Calculated properties

Formula	Method	Remark	Result	experiment
P63/mmc K3Sb(0001) on P-421m AgYTe2(001)	r2SCAN+rVV10 with HSE06 band edges	-	valence offset (film less substrate) 0.85 eV; conduction offset (film less substrate) 0.28 eV	-
rhombohedral RbPrSe2(10-14)/hexagonal MoTe2(0001) interface	r2SCAN+rVV10 with HSE06 band edges	4f levels left out	valence offset (film less substrate) 0.00 eV; conduction offset (film less substrate) 1.31 eV	-
La3Se4/c-BN(110)	r2SCAN	-	interface energy 3.12 J/m²	-
Fm-3m HfC(100) on Cmc21 BaZnF4(010)	r2SCAN+rVV10 with HSE06 band edges	this method failed a lab check: a barrier's change between two metals on one substrate	electron barrier 0.91 eV; hole barrier 6.26 eV	-
Hg0.0625Mg0.9375Se0.625Te0.375/Al0.625Ga0.375P0.0625Sb0.9375, strained to GaSb (110)	HSE06 + SOC	this method failed a lab check: barrier for electrons	electron barrier from the first layer into the second 0.215 eV	-
fcc Au(100)/rutile CoF2(110) interface	r2SCAN+rVV10	-	shortest distance across 2.47 Å; interface dipole -0.52 eV	-
MgS1−xTex (x = 0.625)/MgS1−xTex (x = 0.375), strained to GaSb (001)	HSE06 + SOC	-	electron barrier from the first layer into the second -0.033 eV; hole barrier from the first layer into the second 0.149 eV; calculated first layer's gap 2.769 eV; calculated second layer's gap 2.885 eV	-
CdS1−xSex (x = 0.875)/CdS1−xTex (x = 0.5625), strained to ZnTe (001)	HSE06 + SOC	-	electron barrier from the first layer into the second 0.308 eV; hole barrier from the first layer into the second -0.552 eV; calculated first layer's gap 1.444 eV; calculated second layer's gap 1.200 eV	-
tetragonal LaOCl(001)/hexagonal Co(10-10) interface	r2SCAN+rVV10	this method missed its lab check	electronic permittivity of the film along the normal 3.95	-
crystalline W3HfN4 deposited on HfO2, with 7 O/nm² at the interface	r2SCAN with HSE06 band edges	a learned potential made the glass; doubtful	hole barrier 3.015 eV	-
β-NaN3(01-12)/cubic ZnS(100) interface	r2SCAN+rVV10	-	work of separation 0.47 J/m²; shortest distance across 2.16 Å; interface dipole -1.40 eV	-
fcc Pt(111) on top of SiO2(101) [I-42d]	r2SCAN+rVV10 with HSE06 band edges	this method failed a lab check: a barrier's change between two metals on one substrate	electron barrier 3.99 eV; hole barrier 3.84 eV	Pt on SiO2 (amorphous): Schottky barrier for electrons 4.3 eV (film, 300 K, photoelectric threshold, metal into oxide, internal photoemission)
β-Mn-type Mo3Al2C(110) on top of cubic CdS(110)	r2SCAN+rVV10 with HSE06 band edges	this method failed a lab check: a barrier's change between two metals on one substrate	electron barrier -0.05 eV; hole barrier 2.16 eV	-
Pd(001) on GaN(10−10) (wurtzite structure)	r2SCAN+rVV10	-	spacing 1.95 Å	-
orthorhombic ScAlN2(010) [wurtzite (10-10)]/tetragonal BaHI(001) interface	r2SCAN+rVV10	-	work of separation 0.40 J/m²; shortest distance across 3.18 Å; interface dipole 0.03 eV	-
Ta2Ni/AlGaN2(10-10)	r2SCAN	-	interface energy 0.66 J/m²	-